According to HSE06, La2AgSi (Fm-3m) has a formation energy of -0.48 eV/atom.
According to PBEsol, Fe7Ni5 (No. 25) has a density of 8.709 g/cm³, a mean distance to the nearest neighbour of 2.422 Å, a lattice constant a of 2.449 Å, a lattice constant b of 7.324 Å, a lattice constant c of 7.274 Å and a mean distance from the Fe site to its 12 nearest neighbours of 2.499 Å.
According to MS2, AgCu2Sn4 (R-3m) has a calculated band gap of 0.00 eV.
According to PBEsol, Ta2CoPt2CuAl2 (No. 115) has a volume of 14.6 Å³/atom.
According to r²SCAN, Ti4RuFe3 (No. 139) ((001) biaxial strain, ε = -0.75%) has a lattice constant a of 4.178 Å, a lattice constant c of 23.92 Å, a density of 7.319 g/cm³, a mean distance to the nearest neighbour of 2.559 Å, a shortest distance from Fe to its first shell of neighbours of 2.548 Å and a longest distance from Fe to its first shell of neighbours of 2.584 Å.
According to MACE-MPA-0+D3(BJ) (machine-learned potential), AgCN (No. 160) has an elastic constant C11 of 8.00 GPa, an elastic constant C12 of 7.49 GPa, an elastic constant C13 of 13.56 GPa, an elastic constant C33 of 395.0 GPa and an elastic constant C44 of -2.28 GPa.
At the HSEsol level, Fr4NaAg3S4 (No. 12) (at a pressure of 2 GPa) shows a calculated band gap of 2.61 eV.
At the HSE06 level, Ag7Zr6F31 (No. 148) shows a calculated band gap of 4.91 eV.